Computed values

1. a Σ27(552) grain boundary in Mo, second form, with its roomy atom taken out: PET-MAD (a learned potential, grain ang: 18, relaxed ang: 12) energy of segregation per defect -0.0818 eV, grain boundary formation energy 3.20 J m-2, volume expansion per unit boundary area 0.644 Å
2. (10-11) grain boundary of ruthenium whose interstitial holes 1 and 3 are both filled by C: r2SCAN (VASP, on a learned potential's structure, cutoff ev: 450, mesh ang: 32, semicore: True) energy of segregation per defect -0.44 eV, grain boundary formation energy -0.46 J m-2
3. Σ19(331) rhodium grain boundary containing an interstitial sulfur impurity at site 1: HSE06 (our DFT code, on a learned potential's structure, mesh ang: 20) energy of segregation per defect -1.51 eV, grain boundary formation energy -0.12 J m-2
4. C- and S-decorated Σ5(310) CSL boundary in Cu (configuration 2, C in interstitial position 2, S on the compressed host site): PET-MAD (a learned potential, grain ang: 15, relaxed ang: 11) energy of segregation per defect -0.46 eV, grain boundary formation energy 0.56 J m-2, volume expansion per unit boundary area 1.27 Å
5. Σ27(115) cobalt grain boundary with silicon replacing the host atom at the crowded site: r2SCAN energy of segregation per defect -0.27 eV, grain boundary formation energy 0.79 J m-2, volume expansion per unit boundary area 0.736 Å
6. (10-11) grain boundary in Ru with O at interstitial site 1, in a 2-fold supercell: HSE06 (our DFT code, on a learned potential's structure, coarse mesh) energy of segregation per defect -0.73 eV
7. Σ7 (123) CSL boundary in rhodium with solute F in interstitial void 1: r2SCAN (VASP, on a learned potential's structure, cutoff ev: 450, mesh ang: 32, semicore: True) energy of segregation per defect -1.66 eV
8. (10-14) grain boundary in Ru (structure 2) with a vacancy at the tight site: PET-MAD (a learned potential) energy of segregation per defect -1.67 eV, grain boundary formation energy 1.927 J m-2, volume expansion per unit boundary area 0.287 Å
9. Σ11(113) GB in Mo with interstitial S at site 1: r2SCAN energy of segregation per defect -2.97 eV, grain boundary formation energy 0.6 J m-2, volume expansion per unit boundary area 0.631 Å, specific resistance γR 1.132 fΩ m²
10. Σ19(331) grain boundary in rhodium with interstitial sulfur at site 1 and nitrogen replacing the host atom at the spacious site: r2SCAN (our DFT code, on a learned potential's structure, coarse mesh) energy of segregation per defect -0.99 eV
11. a Σ5(310) grain boundary in Mo with C in hole 1: r2SCAN (our DFT code, on a learned potential's structure, mesh ang: 32) energy of segregation per defect -2.44 eV, grain boundary formation energy -0.62 J m-2
12. Cu Σ3(110) twist GB (form 2) with S_i (site 3) + Cu vacancy (tight site): r2SCAN (VASP, on a learned potential's structure, coarse mesh) energy of segregation per defect -0.98 eV
13. Σ5(310) molybdenum grain boundary with oxygen segregated to interstitial site 1 and carbon to both interstitial site 3 and the tight substitutional site: r2SCAN energy of segregation per defect -1.78 eV, volume expansion per unit boundary area 1.31 Å, specific resistance γR 2.623 fΩ m²
14. Σ9(221) copper grain boundary with carbon in interstice 1, oxygen substituted at the spacious site and sulfur substituted at the tight site: r2SCAN (our DFT code, on a learned potential's structure, mesh ang: 32) energy of segregation per defect -0.75 eV, grain boundary formation energy -0.99 J m-2
15. O-decorated Σ9(114) GB of Cu (interstitial position 1): PET-MAD (a learned potential, relaxed ang: 6.5) energy of segregation per defect -0.64 eV, grain boundary formation energy 0.31 J m-2, volume expansion per unit boundary area 0.460 Å
16. O-doped Mo Σ13(510) GB (O_i at site 1 + O_Mo at the open site): r2SCAN (VASP, on a learned potential's structure, cutoff ev: 450, mesh ang: 32, semicore: True) energy of segregation per defect -2.04 eV, grain boundary formation energy -0.62 J m-2
17. Ru (10-15) GB co-doped with S (interstitial position 3) and O (large-volume substitutional position): r2SCAN (VASP, on a learned potential's structure, coarse mesh, grain ang: 14, relaxed ang: 10) energy of segregation per defect -1.43 eV
18. Σ17(410) grain boundary in Cu with S in hole 1 and O for its roomy atom: r2SCAN (our DFT code, on a learned potential's structure, mesh ang: 32) energy of segregation per defect -0.96 eV, grain boundary formation energy -0.17 J m-2
19. Σ = 9 (221) CSL boundary in copper containing an interstitial C atom at site 1 and O in place of the loosely packed host atom: r2SCAN (VASP, on a learned potential's structure, cutoff ev: 450, mesh ang: 32) energy of segregation per defect -0.88 eV, grain boundary formation energy -0.6 J m-2
20. Cl-doped Rh Σ3(111) grain boundary (interstitial site 1): r2SCAN energy of segregation per defect -2.00 eV, volume expansion per unit boundary area 2.45 Å
21. Σ5(210) grain boundary in Mo with O at interstitial site 1, S at interstitial site 2 and a vacancy at the loose site (2-fold supercell): r2SCAN energy of segregation per defect -2.08 eV, grain boundary formation energy 1.09 J m-2, volume expansion per unit boundary area 0.793 Å, specific resistance γR 1.184 fΩ m²
22. Σ7 (123) CSL boundary in tungsten with solute H in interstitial void 2: PET-MAD (a learned potential) energy of segregation per defect -1.00 eV, grain boundary formation energy 1.42 J m-2, volume expansion per unit boundary area 0.348 Å
23. B-decorated Σ9(114) GB of W (interstitial position 1): r2SCAN (our DFT code, on a learned potential's structure, coarse mesh) energy of segregation per defect -3.97 eV, grain boundary formation energy -0.35 J m-2
24. Ru (11-23) grain boundary (structure 2) with S at interstitial site 1: r2SCAN energy of segregation per defect -2.96 eV, volume expansion per unit boundary area 0.594 Å, specific resistance γR 0.757 fΩ m²